Calculated properties

RbYF4 [P4/mmm] by DFT-r2SCAN -> formation energy -4.0 eV/atom
BeCd3S4 [I-42m] by DFT (LDA) (remark: doubtful: it includes the strain energy of another functional's geometry) -> formation energy -0.8 eV/atom
BaScAgTe3 [Cmcm] by r²SCAN+D3(BJ)-ATM -> formation energy -1.4 eV/atom
TiWInC [P-6m2] by r²SCAN+SOC -> formation energy -0.4 eV/atom